Q: What does rev-vdW-DF2 give for CH₃CH(CH₃)NCHC* on Si-terminated CoSi₂(111)?
A: The net Bader charge of the adsorbate is -1.46 e, the adsorption-induced work function change at a coverage of one adsorbate per 1.12 nm² is -0.82 eV and the maximum harmonic vibrational wavenumber of the adsorbate is 3037 cm-1.